Simulation summary

With the study of doping limits (r2SCAN, against HSE06's band edges), we obtain for ZrCuSiAs-type LaZnAsO a p-type pinning level E_pin − E_VBM of -0.82 eV and a CBM energy minus n-type Fermi-level pinning energy of 0.22 eV.
With the study of doping limits (r2SCAN, against HSE06's band edges), we obtain for Pb3ZrTi2O9 in Pmm2, #25 a p-type pinning level E_pin − E_VBM of 0.74 eV.
With the study of doping limits (r2SCAN+rVV10, against HSE06's band edges), we obtain for ZnS2O6F2 in R-3, #148 a p-type pinning level E_pin − E_VBM of 0.95 eV.
With the study of doping limits (r2SCAN, against HSE06's band edges), we obtain for Si2BP in I212121, #24 a p-type pinning level E_pin − E_VBM of 0.11 eV and a CBM energy minus n-type Fermi-level pinning energy of -0.27 eV.
Calculations on K2(NO2)(NO3) in P1, #1 with the study of doping limits (r2SCAN+rVV10, against HSE06's band edges) yield a p-type pinning level E_pin − E_VBM of 2.53 eV.
With the study of doping limits (r2SCAN, against HSE06's band edges), we obtain for Al10Ge2O19 in Cmc21, #36 a p-type pinning level E_pin − E_VBM of 2.15 eV.
Calculations on double perovskite Sr2AlNbO6 with the study of doping limits (r2SCAN, against HSE06's band edges) yield a p-type pinning level E_pin − E_VBM of 0.82 eV.
With the study of doping limits (r2SCAN+rVV10, against HSE06's band edges), we obtain for CsCuSe4 in P212121, #19 a p-type pinning level E_pin − E_VBM of -0.39 eV.
With the study of doping limits (r2SCAN, against HSE06's band edges), we obtain for Na3Sr2SbO6 in Fddd, #70 a p-type pinning level E_pin − E_VBM of 1.29 eV and a CBM energy minus n-type Fermi-level pinning energy of 1.25 eV.
With the study of doping limits (r2SCAN+rVV10, against HSE06's band edges), we obtain for K2ZnSiTe4 in I-42m, #121 a p-type pinning level E_pin − E_VBM of 0.13 eV, a CBM energy minus n-type Fermi-level pinning energy of 0.31 eV and a min(n-type doping limit below CBM, p-type doping limit above VBM) of 0.13 eV.
Calculations on GaGeTe in R-3m with the study of doping limits (r2SCAN+rVV10, against HSE06's band edges) yield a p-type pinning level E_pin − E_VBM of -0.92 eV and a CBM energy minus n-type Fermi-level pinning energy of 0.03 eV.
Calculations on SrAuO2 in C2/m, #12 with the study of doping limits (r2SCAN, against HSE06's band edges) yield a p-type pinning level E_pin − E_VBM of 0.10 eV.